## O-terminated TiN(111) with 1 ML O on the sites of the next N layer and H on 1/3 of the O atoms, tricarbonyl(trimethylenemethane)ruthenium adsorbed on a full inhibitor layer of trimethoxy(propyl)silane (bound by Si(nPr)(OMe)3 + H* → SiC5H13O2* + CH4O; 1.8 per nm²), less one molecule per cell,, 1.62 nm² surface unit cell
r2SCAN+rVV10 results
remark: not checked against measurements
molecular adsorption energy (negative if bound): -0.83 eV

## amorphous HfO2 with 6.7 OH per nm², HfI4 adsorbed on a full inhibitor layer of butylphosphonic acid (bound by BuPO3H2 + OH* → PC4H10O3* + H2O; 3.3 per nm²), 1.19 nm² cell
optB88-vdW//r2SCAN+rVV10 results
remark: not checked against measurements; one patch of a glass that a learned potential made
molecular adsorption energy (negative if bound): -0.80 eV

## amorphous SiO2 film surface with an areal OH density of 4.1/nm², tetrakis(dimethylamido)zirconium adsorbed on a full inhibitor layer of (dimethylamino)trimethylsilane (bound by SiMe3(NMe2) + H* → SiC3H9* + C2H7N; 2.8 per nm²), less one molecule per cell,, 1.45 nm² surface unit cell
rev-vdW-DF2//r2SCAN+rVV10 results
remark: not checked against measurements; one patch of a glass that a learned potential made; the slab has a lower form
molecular adsorption energy (negative if bound): -0.69 eV

## clean (110) surface of tungsten, WCl5 adsorbed on a full inhibitor layer of acetic acid (bound by AcOH → C2H3O2* + ½ H2; 7.4 per nm²), 1.48 nm² surface unit cell
optB88-vdW//r2SCAN+rVV10 results
remark: not checked against measurements; the adsorbed precursor is ionized, so this holds only at about one per cell
molecular adsorption energy (negative if bound): -1.31 eV